{"compound": "CaPd4Sn2", "space_group": "I4/mcm", "system": "point defect Cd(Pd), 1 in 16", "method": "GAM", "density of states within about 0.4 eV of the Fermi level [states/eV per atom]": 0.416}
{"compound": "CrNbSi", "space_group": "P-62m", "system": "(10-10) face, 22.8 Å film", "method": "DFT-PBEsol", "net magnetic moment [μB/atom]": 0.10}
{"compound": "GeNa2S3", "space_group": "P21/c", "system": "point defect As(S) (5-fold site), 1 in 12", "method": "DFT-HSE06", "computed widest gap near the Fermi level [eV]": 1.387, "computed gap between filled and empty levels [eV]": 1.387, "net spin moment of the cell [μB]": 1, "largest spin moment on one atom [μB]": 0.399}
{"compound": "As2MoSc6", "space_group": "P-62m", "system": "(10-10) face, 12.6 Å film", "method": "PET-OMAD-S (machine-learned potential)", "surface energy [J/m2]": 1.04}
{"compound": "C7Hf2Ta2V3", "space_group": "R-3m", "method": "BLYP", "remark": "doubtful: it includes the strain energy of another functional's geometry", "formation energy [eV/atom]": -0.70}
{"compound": "Rh3Sn", "space_group": "P63/mmc", "system": "(10-10) face, 14.5 Å film", "method": "DFT-r2SCAN", "surface energy [J/m2]": 1.43}
{"compound": "AsCsNa4PRb", "space_group": "C2", "method": "DFT-PBEsol", "energy of mixing from CsRbNa4As2 and CsRbNa4P2 in the Pmm2 structure [meV/atom]": 0.239}
{"compound": "Al5P2Sb3", "space_group": "I-4m2", "method": "DFT (LDA)", "remark": "doubtful: it includes the strain energy of another functional's geometry", "formation energy [eV/atom]": -0.26}
{"compound": "C5NbSi3Ta", "space_group": "P3m1", "system": "point defect Hf(Ta), 1 in 4", "method": "DFT-HSE06", "density of states within about 0.4 eV of the Fermi level [states/eV per atom]": 0.207}
{"compound": "Ge5SSe3Te", "space_group": "R3m", "system": "(11-20) face, 4.0 Å film", "method": "HISS", "computed smallest direct gap [eV]": 1.717}
{"compound": "Rb2GeClI3", "space_group": "Immm", "method": "DFT-PBEsol", "hole mass (harmonic mean over directions) [m_e]": 0.121, "shear modulus (Hill average) [GPa]": 6.60, "Young's modulus (Hill average) [GPa]": 17.50, "highest zone-centre vibration of the computed cell [cm⁻¹]": 115.9, "Poisson's ratio (Hill average)": 0.326, "longitudinal speed of sound in a polycrystal [km/s]": 2.531}
{"compound": "Al5Co2Ni2Ru", "space_group": "Cm", "system": "(11-20) face, 8.1 Å film", "method": "DFT-r2SCAN", "net magnetic moment [μB/atom]": 0.24}
{"compound": "Cu3Nb12Pb", "space_group": "Fm-3", "method": "DFT-PBEsol", "volume [Å³/atom]": 16.8}
{"compound": "BaCu2O6Sr3", "space_group": "C2", "method": "DFT-PBEsol", "remark": "doubtful: it relaxed to a cell whose proportions differ from the given one's by over 8%", "formation energy [eV/atom]": -2.14}
{"compound": "TaCo6Si6", "space_group": "P6/mmm", "system": "(10-11) surface, 10.9 Å film", "method": "r2SCAN+rVV10", "surface energy [J/m2]": 2.60}
{"compound": "Hg2SeTe", "space_group": "I-42d", "system": "point defect Sb(Te), 1 in 8", "method": "r2SCAN+D4", "computed gap between filled and empty levels [eV]": 0.000}